HSE06 on r2SCAN geometries gives an O atom (bonded to 1 In, 1 Ga and 1 Zn; 2.86 Å from the defect) at an O vacancy holding one H (charge -1; as H on metal; the missing O was bonded to 3 In; nearest metals In at 1.9 Å, In at 1.9 Å, In at 2.0 Å, Zn at 2.9 Å and Ga at 3.5 Å) in amorphous phase of InGaZnO4 (3 K/ps quench) (remark: such values missed their lab check; a learned potential made the glass; metals trap two of the electrons, and in HSE06 such forms are almost never as stable as charge +1; includes a lasting rearrangement of the glass) a NQCC C_Q for ¹⁷O of 5.20 MHz.